DFT results

Calculations on RuZn7 (space group Fm-3m) (+2% axial strain in the [001] direction) with GGA-PBEsol (remark: doubtful) yield an elastic strain energy of 2.017 meV/atom. With GGA-PBEsol, we obtain for Hg4PbSe4Te (space group Imm2) a theoretical bandgap of 0.0 eV.